Computed values

* W3Mo4 (space group I4/mmm, tetragonal), neutral vacant molybdenum site (VMo) (site 1 of 2), 35-site supercell: DFT-PBEsol density of states within about 0.4 eV of the Fermi energy 0.572 states/eV per atom
* hexagonal Tb2O3, (0001) slab, 11.5 Å thin film: DFT-r2SCAN (remark: doubtful: the cell isn't fully relaxed) density of states within about 0.2 eV of the Fermi energy 2.439 states/eV per atom, DOS spin polarization near EF -26.95 %, largest atomic spin magnetic moment 5.948 Bohr magnetons
* Ca2Pd4SnSi3 (space group P-4m2, tetragonal), tin-site indium (InSn), 1 out of 4: HSE12 density of states within about 0.4 eV of the Fermi energy 0.342 states/eV per atom
* Ti6NO2 (space group P-31m, trigonal), (11-20) slab, 10.2 Å thin film: DFT-r2SCAN average distance from each atom to its closest neighbor 2.039 Å, z_max − z_min of the slab's atomic positions 8.967 Å, shortest interatomic distance d_min 1.964 Å
* Ag6AsPO8 (space group R3, rhombohedral): PBEsol+D3 mh* (harmonic average over directions) 2.051 m_e
* NbRh3 (space group Pm-3m), (111) surface, 4.4 Å film: mBEEF work function φ 4.8 eV
* Mg2Nb2O7 (space group C2/m, monoclinic), (110) slab, 15.5 Å thin film: HSEsol electron affinity (EA) 3.8 eV
* Cu2SnBr6 (space group R-3, rhombohedral), 2D sheet, 3 layers thick: HISS calculated min. direct gap 2.172 eV
* TiHfCN (space group P4/mmm, tetragonal), (110) slab, 8.8 Å thin film: DFT-r2SCAN work function φ 3.0 eV
* Ga2PSb (space group I-42d, tetragonal), phosphorus-site germanium (GeP), 1 out of 10: rev-vdW-DF2 (remark: doubtful: it includes the strain energy of another functional's geometry) ΔE_sub 1.0 eV
* FeZn2 (space group Cmcm, orthorhombic): DFT-PBEsol K0 128 GPa
* KAgF6 (space group R-3m), (11-20) surface, 7.7 Å film: DFT (LDA) surface energy per unit area 0.2 J m⁻²
* TiVCl6 (space group C2/m, monoclinic), vanadium-site cadmium (Cd_V), 1 out of 4: DFT-r2SCAN net spin magnetisation per cell 3 Bohr magnetons, largest atomic spin magnetic moment 2.228 Bohr magnetons
* Hf4N5 (space group I4/m, tetragonal), nitrogen-site phosphorus (PN) (4-fold site), 1 out of 20: BEEF-vdW (remark: doubtful: it includes the strain energy of another functional's geometry) ΔE_sub 2.2 eV
* Cd2HgS2Te (space group I-4m2, tetragonal): DFT-PBEsol VRH shear modulus G 15.11 GPa, Young's modulus (Voigt–Reuss–Hill average) 41.39 GPa, elastic constant C11 81.98 GPa, elastic constant C12 32.34 GPa, elastic constant C13 46.49 GPa, elastic constant C33 61.84 GPa
* NpO2F2 (space group R-3m), sheet, 3 layers: HISS mh* (harmonic average over directions) 4.492 m_e, largest atomic spin magnetic moment 0.822 Bohr magnetons
* ScNbGe (space group P4/nmm, tetragonal): DFT-r2SCAN density of states within about 0.2 eV of the Fermi energy 0.957 states/eV per atom
* Ge2Si (space group P2/m, monoclinic): vdW-DF3-opt2 (remark: doubtful: it includes the strain energy of another functional's geometry) E_form 0.0 eV per atom
* LaIrSn (space group P-62m, hexagonal), (10-10) slab, 6.4 Å thin film: DFT-r2SCAN work function φ 2.4 eV
* In3Se (space group R-3m, rhombohedral), (11-20) slab, 9.8 Å thin film: DFT (LDA) calculated energy band gap 0.0 eV
* Zr2Ta2MoC5 (space group Imm2), Se substituting for C (site 2 of 5), 1 in 15: DFT-r2SCAN density of states within about 0.4 eV of the Fermi energy 0.329 states/eV per atom
* rhombohedral Bi, substitutional beryllium (BeBi), 1 out of 32: r2SCAN+SOC density of states within about 0.4 eV of the Fermi energy 0.257 states/eV per atom
* WPt8 (space group I4/mmm, tetragonal): DFT-r2SCAN density of states within about 0.4 eV of the Fermi energy 0.795 states/eV per atom
* Sr2Cu4Ga3Sn (space group P-4m2), Pd substituting for Cu (site 3 of 3), 25% Pd: r2SCAN+SOC density of states within about 0.4 eV of the Fermi energy 0.439 states/eV per atom